nickel disilicide [Fm-3m], cadmium impurity atoms dissolved, rich limits set by the pure elements or spontaneous vacancies, ignoring other compounds by RPBE on r²SCAN geometries (remark: not checked against measurements) -> equilibrium activation energy for diffusion by the interstitial mechanism, relative to its most stable site (Ni-rich limit) 5.67 eV, equilibrium activation energy for diffusion by the interstitial mechanism, relative to its most stable site (Si-rich limit) 5.20 eV
rhodium silicide [Pnma], copper impurity atoms dissolved, rich limits set by the pure elements or spontaneous vacancies, ignoring other compounds by optB86b-vdW on r²SCAN geometries (remark: not checked against measurements) -> equilibrium activation energy for diffusion by the interstitial mechanism, relative to its most stable site (Rh-rich limit) 2.10 eV, equilibrium activation energy for diffusion by the interstitial mechanism, relative to its most stable site (Si-rich limit) 2.94 eV
TiN [Fm-3m], dissolved Re, rich limits set by the pure elements or spontaneous vacancies, ignoring other compounds by DFT (r2SCAN) (remark: not checked against measurements) -> equilibrium activation energy for diffusion by the interstitial mechanism, relative to its most stable site (Ti-rich limit) 8.42 eV, equilibrium activation energy for diffusion by the interstitial mechanism, relative to its most stable site (N-rich limit) 10.63 eV
molybdenum mononitride [Pnma], osmium impurity atoms dissolved, rich limits set by the pure elements or spontaneous vacancies, ignoring other compounds by DFT (r2SCAN) (remark: not checked against measurements; the perfect host can distort, which makes this less sure; this route is in doubt) -> equilibrium activation energy for diffusion by the interstitial mechanism, relative to its most stable site (Mo-rich limit) 8.78 eV, equilibrium activation energy for diffusion by the interstitial mechanism, relative to its most stable site (N-rich limit) 9.80 eV
titanium monocarbide [Fm-3m], cadmium impurity atoms dissolved, rich limits set by the pure elements or spontaneous vacancies, ignoring other compounds by RPBE on r²SCAN geometries (remark: not checked against measurements) -> equilibrium activation energy for diffusion by the interstitial mechanism, relative to its most stable site (Ti-rich limit) 7.51 eV, equilibrium activation energy for diffusion by the interstitial mechanism, relative to its most stable site (C-rich limit) 7.01 eV
titanium diboride [P6/mmm], zinc impurity atoms dissolved, rich limits set by the pure elements or spontaneous vacancies, ignoring other compounds by RPBE on r²SCAN geometries (remark: not checked against measurements; may not be converged with the cell's size; this route is in doubt) -> equilibrium activation energy for diffusion by the interstitial mechanism, relative to its most stable site (Ti-rich limit) 8.02 eV, equilibrium activation energy for diffusion by the interstitial mechanism, relative to its most stable site (B-rich limit) 8.91 eV
MoC [P-6m2], dissolved Ti, rich limits set by the pure elements or spontaneous vacancies, ignoring other compounds by RPBE on r²SCAN geometries (remark: not checked against measurements) -> equilibrium activation energy for diffusion by the interstitial mechanism, relative to its most stable site (Mo-rich limit) 8.99 eV, equilibrium activation energy for diffusion by the interstitial mechanism, relative to its most stable site (C-rich limit) 9.36 eV
zirconium monocarbide [Fm-3m], antimony impurity atoms dissolved, rich limits set by the pure elements or spontaneous vacancies, ignoring other compounds by DFT (r2SCAN) (remark: not checked against measurements) -> equilibrium activation energy for diffusion by the interstitial mechanism, relative to its most stable site (Zr-rich limit) 8.70 eV, equilibrium activation energy for diffusion by the interstitial mechanism, relative to its most stable site (C-rich limit) 8.24 eV
titanium monosilicide [Pnma], niobium impurity atoms dissolved, rich limits set by the pure elements or spontaneous vacancies, ignoring other compounds by DFT (r2SCAN) (remark: not checked against measurements; this route is in doubt) -> equilibrium activation energy for diffusion by the interstitial mechanism, relative to its most stable site (Ti-rich limit) 6.65 eV, equilibrium activation energy for diffusion by the interstitial mechanism, relative to its most stable site (Si-rich limit) 8.26 eV
ZrSi2 [Cmcm], dissolved Li, rich limits set by the pure elements or spontaneous vacancies, ignoring other compounds by PBEsol on r²SCAN geometries (remark: not checked against measurements) -> equilibrium activation energy for diffusion by the interstitial mechanism, relative to its most stable site (Zr-rich limit) 3.56 eV, equilibrium activation energy for diffusion by the interstitial mechanism, relative to its most stable site (Si-rich limit) 2.71 eV
Ta4N5 [I4/m], niobium impurity atoms dissolved, rich limits set by the pure elements or spontaneous vacancies, ignoring other compounds by PBEsol on r²SCAN geometries (remark: not checked against measurements) -> equilibrium activation energy for diffusion by the interstitial mechanism, relative to its most stable site (Ta-rich limit) 5.66 eV, equilibrium activation energy for diffusion by the interstitial mechanism, relative to its most stable site (N-rich limit) 8.50 eV